Compound	System	Functional	Remark	Result
a-InGaZnO4	In atom (bonded to 6 O; 3.62 Å from the defect) at an O vacancy (charge +2; the missing O was bonded to 2 Ga and 1 Zn; nearest metals Zn at 1.9 Å, Ga at 2.1 Å, Ga at 2.7 Å, In at 3.6 Å and Ga at 3.8 Å)	r2SCAN meta-GGA	not checked against measurements; a learned potential made the glass; includes a lasting rearrangement of the glass; without the cell's charged background, about 0.2 eV higher per unit of positive charge; with the core hole its sign may differ	initial-state chemical shift of the In 1s binding energy from its mean in the defect-free film -0.12 eV; initial-state In 1s core-level binding energy shift relative to the same atom in the defect-free structure 0.06 eV
a free-standing (011) film of 8 cation layers cut from polar orthorhombic (Pca21) HfO2	polar axis c, with 2 H2O taken up on each face and 1 × (H⁺ taken off on the positive face and H⁺ added on the negative face) per 37 Å² cell	PBEsol on r²SCAN+rVV10 geometries	not checked against measurements	surface formation energy (mean of both faces, relative to the crystal and free H2O at 0 K) 0.2 J/m²; ΔE vs. bulk m-phase (P21/c) and free H2O at 0 K 126.4 meV per cation; E_rel of the parent crystal (reference: bulk monoclinic P21/c) 60.0 meV per cation
amorphous In-Ga-Zn oxide (In:Ga:Zn = 2:3:1)	O atom (bonded to 3 In and 1 Ga at 2.00 to 2.26 Å), defect-free, quenched sample 1	HSE06 on r²SCAN geometries	such values missed their lab check; a learned potential made the glass	oxygen-17 quadrupolar coupling C_Q -3.87 MHz
Cl substituting for Ru at the coincidence interface of RuAl(110) with Ti-terminated TiN(111)	substituting at the most open Ru lattice site, areal density one solute per 1.64 nm², 13:21 cell matching, rotation angle 11.3°, TiN in-plane strains of 1.7% and -1.2%	r2SCAN meta-GGA	not checked against measurements; an idealized interface, with no sites tried inside the TiN	segregation energy from substitutional solution in the RuAl bulk (negative when the solute is bound) -1.30 eV